Simulation summary

pristine Mo(110), ordered monolayer of the thiol C18H38S (R-SH → RS* + ½ H2, R = octadecyl), Γ = 4.77 molecules nm⁻², 1/cell by r2SCAN+rVV10 on rev-vdW-DF2 geometries (remark: not checked against measurements) → reaction energy per molecule (from the uncoated surface and the gas, negative if favourable) -4.10 eV, work function of the uncoated surface 4.76 eV
Re_W defect in freestanding single-layer 2H-WSe2 at +4% biaxial strain by hybrid DFT (HSE06) → most stable charge with Fermi level in mid gap 1 e, highest stable charge 1 e, lowest stable charge 0.00 e
gas-phase reaction As(OEt)3 + NH3 → As(NH2)(OEt)2 + EtOH by ωB97M(2)//PBE0-D3(BJ) (remark: not checked against measurements) → reaction enthalpy at 298 K 31.2 kJ/mol
bare Cu(111) surface, reaction Hf(NMe2)4 → C8H23HfN4* + H* (by C-H scission; Hf(NMe2)4 = tetrakis(dimethylamido)hafnium) at a full inhibitor layer of acetic acid (bound by AcOH → C2H3O2* + ½ H2; 6.7 per nm²), 1.48 nm² surface unit cell, gas-phase pressure of 10 Pa by transition-state theory on rev-vdW-DF2//r2SCAN+rVV10 (remark: not checked against measurements; the inhibitors move aside, over an unknown barrier; with estimated vibrations) → Arrhenius activation energy of the reaction from the adsorbed state (250 °C) 1.35 eV, log10 of the rate constant of the reaction from the adsorbed state in s⁻¹ (250 °C) -3.1, log10 of the reverse rate constant in s⁻¹ (250 °C) 3.0, log10 of the reaction probability per collision (250 °C) -18.8
gaseous NbMe2⁺, triplet, cation of: dimethylniobium by ωB97X-D3(BJ) → Hirshfeld charge on the Nb atom 1.01 e, Hirshfeld charge on each methyl ligand 0.00 e, Hirshfeld spin population on the Nb atom 1.91, Hirshfeld spin population on each methyl ligand 0.04
free pair of neutral neon and rhenium atoms, spin-polarized (unrestricted), lowest state found by scalar-relativistic r2SCAN → expectation value of S² (0.25 Å apart) 0.77, expectation value of S² (0.3 Å apart) 3.75, expectation value of S² (0.35 Å apart) 3.75, expectation value of S² (0.4 Å apart) 3.75, expectation value of S² (0.45 Å apart) 3.76, expectation value of S² (0.5 Å apart) 3.76
amorphous ZrSiO4 with one added Cu atom, +2 charge state, Fermi level at the middle of the gap, averaged over supercells using the most stable site in each by PBEsol on r2SCAN geometries (remark: not checked against measurements; a learned potential made the glass) → solution energy (against bulk Cu) 1.34 eV, solution energy (against a free Cu atom) -2.73 eV
β-ZrF4(100) slab with one ZrF4 unit added, reaction Zr(hfac)3* + F* → ZrF(hfac)3(g) at the added Zr atom (originally bonded to 6 F), 1.54 nm² surface cell by rev-vdW-DF2//r2SCAN+rVV10 (remark: not checked against measurements; crowded by its periodic images) → desorption energy of the etch product 1.78 eV
a-GaZnO (Ga:Zn = 5:1), O atom (bonded to 3 Ga at 1.84 to 1.96 Å) (the lower in coupling of 2 such), defect-free, melt-quenched sample 2 by LAK on r2SCAN geometries (remark: such values missed their lab check; a learned potential made the glass) → quadrupole coupling C_Q of ¹⁷O 4.42 MHz
4H-SiC (P63mc), C on Si's site next to interstitial H, 4H polytype, charge +1, Cs symmetry, local vibrational mode: the highest of 6, mainly a stretch of C-H by DFT (r2SCAN) → isotope shift of the harmonic wavenumber (D in place of the defect's H) -806.8 cm-1, harmonic H/D wavenumber ratio (D in place of the defect's H) 1.367, isotope shift of the harmonic wavenumber (¹³C in place of ¹²C at a C 1.09 Å from the defect's H) -7.5 cm-1
anatase TiO2, migration of the hydrogen interstitial, path: the lowest for long-range travel within one plane, charge +1 by DFT (r2SCAN) (remark: a rival form or path lies close; not checked against measurements) → migration barrier at a hydrostatic volume change of -1.5% 0.505 eV, migration barrier at a hydrostatic volume change of +1.5% 0.481 eV, migration barrier at -2% biaxial strain in the (001) plane 0.562 eV, migration barrier at +2% biaxial strain in the (001) plane 0.416 eV, migration barrier at -1% strain under uniaxial stress along [100] in the most favourable orientation 0.503 eV, migration barrier at +1% strain under uniaxial stress along [100] in the most favourable orientation 0.474 eV
gas-phase dissociative electron attachment e⁻ + ZrCp(NH2)2 → ZrCp(NH2) + NH2⁻ by B2GP-PLYP-D3(BJ)//ωB97X-D3(BJ) (remark: not checked against measurements) → thermochemical threshold energy at 0 K 3.72 eV